Calculated properties

r2SCAN meta-GGA run on K4SnSe4 (Pnma) finished: ε_elec from r2SCAN = 3.79
r²SCAN+rVV10 run on rubidium metatitanate (#63), no spin finished: V/N = 17 Å³ per atom
r2SCAN meta-GGA run on sulvanite-type copper tantalum selenide finished: mass density = 6.29 g cm⁻³, energy relative to competing phases = -91 meV/atom, cohesive energy = 4.31 eV/atom
HSE06+D3 run on chalcopyrite magnesium germanium phosphide finished: theoretical VBM–CBM gap = 2.0 eV [measured: MgGeP2 (sphalerite, F-43m): band gap = 2.0 eV]
r2SCAN meta-GGA run on Ga2Co15Sm2 (10-11) surface (#166) finished: surface formation energy = 1.9 J/m²
r2SCAN meta-GGA run on AlAu2 (#62) finished: mass density = 14.14 g cm⁻³, energy relative to competing phases = 5 meV/atom, cohesive energy = 3.80 eV/atom, electronic DOS g(EF) = 0.20 per eV per atom
r2SCAN meta-GGA run on CrB-type NiHf finished: mass density = 12.32 g cm⁻³, energy relative to competing phases = -75 meV/atom, cohesive energy = 6.01 eV/atom, electronic DOS g(EF) = 0.56 per eV per atom
DFT (PBEsol) run on NiMgHo (#189) (remark: 4f moments left out) finished: magnetic moment per atom = 0.0 Bohr magnetons per atom